Computed values

- Ru (P6₃/mmc), adsorbed C* on the (0001) facet, (01-19) vicinal, no reconstruction, terraces averaging 10.5 Å in width separated by alternating A- and B-type steps, coverage of one C per 8.1 Å of step, C adsorbed in an fcc hollow at the close-packed A-step with a square microfacet, binding to 2 Ru in the terrace and 1 Ru at the bottom of the step: GGA-PBEsol (remark: not checked against measurements; on a coarse k-mesh; may be a saddle) energy above its best site at the step 1.00 eV
- A-type La₂O₃, rhenium substituting for lanthanum: HSE emission width at 300 K (electron capture at charge +3) 0.81 eV
- InGaZnO₄ (amorphous, quench rate = 3 K/ps), Ga atom (bonded to 5 O; 3.16 Å from the defect) at an O vacancy holding one H (charge -1; as H on metal; the missing O was bonded to 2 Ga and 2 Zn; nearest metals Zn at 1.3 Å, Zn at 1.6 Å, Ga at 2.3 Å, In at 2.8 Å and Ga at 3.2 Å): HSE06 on r²SCAN geometries (remark: such values missed their lab check; a learned potential made the glass; it may ionize in a larger cell; metals trap two of the electrons, and in HSE06 such forms are almost never as stable as charge +1) quadrupole coupling C_Q of ⁷¹Ga -10.5 MHz
- neutral Ca atom interacting with a neutral Se atom in vacuum, lowest electronic state found, relative to the separated-atom limit: scalar-relativistic r²SCAN (remark: not checked against measurements) interaction energy (2 Å apart) -1.713 eV, interaction energy (2.2 Å apart) -3.299 eV